formula & symmetry & theory & result \\
\hline
SbSeS$_{5}$ & P1 & r2SCAN+rVV10 shifted to the HSE06 gap & long-wavelength refractive index 2.50; ion-clamped dielectric constant 6.25; refractive index at 589 nm 2.77; double refraction at long wavelengths 0.207; optical birefringence at 589 nm 0.305; lowest photon energy with direct absorption coefficient α$_{dir}$ ≥ 1 μm⁻¹ 2.42 eV \\
Ag$_{3}$PoF$_{7}$ & Cm & r2SCAN shifted to the HSE06 gap & long-wavelength refractive index 1.77; ion-clamped dielectric constant 3.13; refractive index at 589 nm 1.81; double refraction at long wavelengths 0.035; optical birefringence at 589 nm 0.044; Abbe number (ν$_{d}$) 27 \\
Li$_{2}$MnVP$_{4}$O$_{14}$ & P1 & r2SCAN+U shifted to the HSE06 gap & long-wavelength refractive index 1.73; ion-clamped dielectric constant 2.99; refractive index at 589 nm 2.09; double refraction at long wavelengths 0.187; optical birefringence at 589 nm 0.982; lowest photon energy with direct absorption coefficient α$_{dir}$ ≥ 1 μm⁻¹ 2.18 eV \\
Na$_{2}$KPO$_{2}$S$_{2}$ & C2 & r2SCAN shifted to the HSE06 gap & long-wavelength refractive index 1.75; ion-clamped dielectric constant 3.08; refractive index at 589 nm 1.79; double refraction at long wavelengths 0.135; optical birefringence at 589 nm 0.152; Abbe number (ν$_{d}$) 32 \\
GaNaH$_{3}$ & P2$_{1}$/c & r2SCAN shifted to the HSE06 gap & long-wavelength refractive index 1.81; ion-clamped dielectric constant 3.28; refractive index at 589 nm 1.87; double refraction at long wavelengths 0.078; optical birefringence at 589 nm 0.097; Abbe number (ν$_{d}$) 18 \\
ilmenite-type NbNaO$_{3}$ & R$\bar{3}$ & r2SCAN shifted to the HSE06 gap & long-wavelength refractive index 1.96; ion-clamped dielectric constant 3.86; refractive index at 589 nm 2.01; double refraction at long wavelengths 0.200; optical birefringence at 589 nm 0.220; Abbe number (ν$_{d}$) 32 \\
Rb2CrPu3O12 & C2/m & r2SCAN shifted to the HSE06 gap & long-wavelength refractive index 2.36; ion-clamped dielectric constant 5.59; refractive index at 589 nm 2.95; double refraction at long wavelengths 0.119; optical birefringence at 589 nm 0.459; lowest photon energy with direct absorption coefficient α$_{dir}$ ≥ 1 μm⁻¹ 2.05 eV \\
In$_{2}$AgTe$_{3}$At & Cm & r2SCAN+rVV10 shifted to the HSE06 gap & long-wavelength refractive index 2.81; ion-clamped dielectric constant 7.90; refractive index at 589 nm 3.29; double refraction at long wavelengths 0.071; optical birefringence at 589 nm 0.364; lowest photon energy with direct absorption coefficient α$_{dir}$ ≥ 1 μm⁻¹ 1.36 eV \\
BPN$_{3}$H$_{9}$ & P2$_{1}$/c & r2SCAN+rVV10 shifted to the HSE06 gap & long-wavelength refractive index 1.62; ion-clamped dielectric constant 2.62; refractive index at 589 nm 1.64; double refraction at long wavelengths 0.050; optical birefringence at 589 nm 0.053; Abbe number (ν$_{d}$) 51 \\
AgYSrSe$_{3}$ & P2$_{1}$/m & r2SCAN+rVV10 shifted to the HSE06 gap & long-wavelength refractive index 2.53; ion-clamped dielectric constant 6.42; refractive index at 589 nm 2.77; double refraction at long wavelengths 0.021; optical birefringence at 589 nm 0.100; lowest photon energy with direct absorption coefficient α$_{dir}$ ≥ 1 μm⁻¹ 2.32 eV \\
UY$_{2}$NaS$_{6}$ & R3 & r2SCAN+rVV10 shifted to the HSE06 gap & long-wavelength refractive index 2.30; ion-clamped dielectric constant 5.28; refractive index at 589 nm 2.42; double refraction at long wavelengths 0.008; optical birefringence at 589 nm 0.007; Abbe number (ν$_{d}$) 14 \\
TmNd$_{2}$Na$_{3}$Te$_{6}$ & C2/m & r2SCAN+rVV10 shifted to the HSE06 gap & long-wavelength refractive index 2.64; ion-clamped dielectric constant 6.94; refractive index at 589 nm 3.00; double refraction at long wavelengths 0.178; optical birefringence at 589 nm 0.333; lowest photon energy with direct absorption coefficient α$_{dir}$ ≥ 1 μm⁻¹ 2.72 eV \\
CoP$_{4}$O$_{11}$ & P2$_{1}$/c & r2SCAN+U shifted to the HSE06 gap & long-wavelength refractive index 1.58; ion-clamped dielectric constant 2.48; refractive index at 589 nm 1.59; double refraction at long wavelengths 0.039; optical birefringence at 589 nm 0.040; Abbe number (ν$_{d}$) 75 \\
C$_{6}$H$_{4}$BrNO$_{2}$Pb & C2/c & r2SCAN+rVV10 shifted to the HSE06 gap & long-wavelength refractive index 1.92; ion-clamped dielectric constant 3.68; refractive index at 589 nm 1.98; double refraction at long wavelengths 0.198; optical birefringence at 589 nm 0.212; Abbe number (ν$_{d}$) 21 \\
RaSbO$_{2}$Br & Cmcm & r2SCAN shifted to the HSE06 gap & long-wavelength refractive index 1.96; ion-clamped dielectric constant 3.86; refractive index at 589 nm 2.01; double refraction at long wavelengths 0.110; optical birefringence at 589 nm 0.118; Abbe number (ν$_{d}$) 27 \\
Tl2Pu2HfSe6 & C2/m & r2SCAN+rVV10 shifted to the HSE06 gap & long-wavelength refractive index 2.61; ion-clamped dielectric constant 6.81; refractive index at 589 nm 2.88; double refraction at long wavelengths 0.167; optical birefringence at 589 nm 0.348; lowest photon energy with direct absorption coefficient α$_{dir}$ ≥ 1 μm⁻¹ 2.29 eV \\